First-principles data

Task: estimate the PBEsol result for As2 Cd3 Cs1 P1 Zn1 (space group Fmmm) (remark: doubtful: the cell and its end members may not have kept one structure).
Answer: ΔH_mix relative to CsZn4PAs2 (P4/mmm) and CsCd4PAs2 (P4/mmm) 19.14 meV per atom